Calculated properties

[DFT-r2SCAN] LaCoH3 (Pm-3m): magnetic moment = 0.00 μB/atom
[DFT-r2SCAN] Na2SiN2 (Ibam) (remark: without LO-TO splitting): ω_max(Γ) = 891 cm-1